[PBEsol] Al2PAs (R3m): lowest optical-branch frequency at the BZ center (negative for an imaginary mode) = 85.15 cm^-1, mean electronic dielectric constant ε∞ = 8.899
[r2SCAN] MoAl3 (I4/mmm): lowest optical-branch frequency at the BZ center (negative for an imaginary mode) = 203.9 cm^-1
[SevenNet-0 (machine-learned potential)] Sn2PbSeTe2 (P3m1): lowest optical-branch frequency at the BZ center (negative for an imaginary mode) = 11.56 cm^-1
[MACE-MPA-0 (machine-learned potential)] MnCoNi6 (Pmm2): lowest optical-branch frequency at the BZ center (negative for an imaginary mode) = 126.6 cm^-1
[PBEsol] 4H-Ge (P6_3/mmc), -1.5% biaxial strain in the (10-10) plane (remark: doubtful: the k-mesh, or the interpolation on it, may be too coarse): lowest optical-branch frequency at the BZ center (negative for an imaginary mode) = 44.82 cm^-1
[PBE] Al2O3 (R3m), +2.4% uniaxial strain along [0001], other dimensions held: lowest optical-branch frequency at the BZ center (negative for an imaginary mode) = 193.0 cm^-1, mean electronic dielectric constant ε∞ = 3.303, direction-averaged n(0) = 1.817, signed birefringence (nε − nω) = -0.022; vs experimental value: unstrained Al2O3 (corundum, R-3c): refractive index 1.77 (298 K); unstrained Al2O3 (phase not stated): electronic permittivity 3.1; unstrained Al2O3 (sapphire, R-3c): size of the birefringence 0.008 (single crystal, at 1053 nm)
[SevenNet-l3i5 (machine-learned potential)] AlAgCu2 (P2/m): lowest optical-branch frequency at the BZ center (negative for an imaginary mode) = 59.66 cm^-1
[r2SCAN] In2AlGaP3As (Pmm2), at 3 GPa: lowest optical-branch frequency at the BZ center (negative for an imaginary mode) = 66.38 cm^-1, mean electronic dielectric constant ε∞ = 9.139, direction-averaged n(0) = 3.023
[PBE] CdZnS2 (P3m1): lowest optical-branch frequency at the BZ center (negative for an imaginary mode) = 53.13 cm^-1, mean electronic dielectric constant ε∞ = 6.034, direction-averaged n(0) = 2.456
[PET-OMat-S (machine-learned potential)] CdZnSe2 (R3m): lowest optical-branch frequency at the BZ center (negative for an imaginary mode) = 43.01 cm^-1
[MACE-MPA-0 (machine-learned potential)] In3GaP4 (Amm2), +1.12% shear strain between [100] and [010]: lowest optical-branch frequency at the BZ center (negative for an imaginary mode) = 57.73 cm^-1
[PET-OMat-S (machine-learned potential)] HfSiC2 (Pm): lowest optical-branch frequency at the BZ center (negative for an imaginary mode) = 74.96 cm^-1